DFT results

[AM05] La2MoSbSe2 (space group P-4m2): DOS near E_F (about ±0.2 eV) = 0.869 states/eV per atom
[r²SCAN] rhombohedral ordered In₀.₅Al₀.₅P₀.₅Sb₀.₅ (space group R3m), +2% biaxial strain in the (0001) plane (remark: without LO-TO splitting): maximum zone-center phonon frequency (no LO-TO splitting) = 411 cm^-1
[DFT-LDA] Si3Ge5 (space group P-43m): Voigt–Reuss–Hill shear modulus = 60.71 GPa, isotropic Young's modulus in the Voigt–Reuss–Hill (VRH) scheme = 146.4 GPa, C11 = 144.1 GPa, C12 = 52.53 GPa, C44 = 73.32 GPa
[PET-OMAD-S+D3(BJ) (machine-learned potential)] monoclinic Cd₃Bi₂S₂Cl₈ (space group C2/m): lowest zone-center optical phonon frequency (negative if imaginary) = 20.39 cm^-1